Li₂InSn (#59); r2SCAN meta-GGA; interband contribution to ε_2 at 3 eV 11; interband contribution to ε_2 at 5 eV 3.9
Ra₄PbO₅ (#79); r2SCAN meta-GGA; ΔH_f -2.28 eV per atom
CdBrF (#11); r2SCAN+rVV10; effective mass of electrons normal to the (100) plane 0.33 m_e; electron effective mass along b 0.37 m_e; m_e* along c 0.39 m_e
BaPbCl₄ (#123); r2SCAN+rVV10; V/N 30.1 Å³ per atom
Rb3NaAu2Bi2 (Pm); r2SCAN+rVV10 shifted to the HSE06 gap; calculated offset of the absorption onset above the band gap 0.40 eV; direct absorption onset at α = 10 μm⁻¹ 1.88 eV; α_dir(589 nm) 30 per μm; maximum theoretical PV efficiency for a 0.5-micrometer-thick absorber (direct absorption only) 23.3 %
Heusler Cu₂ZrIn; r2SCAN meta-GGA (remark: metallic, and in good metals electrons carry most of the heat); electronic heat conductivity λ_e at 300 K by the Wiedemann–Franz–Lorenz law 48 W/m·K; B/G 2.32; P-wave velocity V_P 4.92 km/s; shear sound velocity 2.57 km/s; v_m 2.88 km/s; Debye temperature (Θ_D) 338 K; glass limit of κ_lat 0.87 W/m·K
Ag₃Zn₃In (#176); r2SCAN meta-GGA; number of electrons in occupied 5p states per In atom 3.0; In 5p-band center vs. E_F (occupied states) -3.39 eV
CoAl₂Si₂ (#12); r2SCAN meta-GGA; C_abs/V of a small sphere in water (400–700 nm) 9.6 μm²/μm³; C_abs/V of a small sphere in water (700–1350 nm) 4.0 μm²/μm³
Ta₆Fe₇ (#166); r2SCAN meta-GGA; ⟨q_Bader⟩(Ta) 0.57 e; ⟨q_Bader⟩(Fe) -0.49 e
NbNi₇Pt₄ (#2); r2SCAN meta-GGA; (ρλ)_max (worst transport axis) 14.6 ×10⁻¹⁶ Ω m²; spin polarisation of the current 19 %
CrRuIrGa (#216); HSE06 hybrid DFT; calculated lowest direct bandgap 0.39 eV
Sr5AgIn4 (P4/mmm); r2SCAN meta-GGA; V/N 32.7 Å³ per atom